When HfTiZn4 intermetallic (space group Pmmm, No. 47) is calculated with DFT-r2SCAN, the D(E) averaged from about 0.2 eV below to about 0.2 eV above EF is 0.728 states/eV per atom, the directionally averaged bare plasma frequency is 4.188 eV and the direction-averaged ρλ is 11.23 10⁻¹⁶ Ω m².
We ran DFT-r2SCAN on Sc2Ru3Ir (space group R-3m) and found that its D(E) averaged from about 0.2 eV below to about 0.2 eV above EF is 0.829 states/eV per atom, its Hill shear modulus is 63.00 GPa, its Hill-averaged Young's modulus is 172.0 GPa, its elastic constant C11 is 304.0 GPa, its elastic constant C12 is 179.6 GPa and its elastic constant C13 is 159.7 GPa.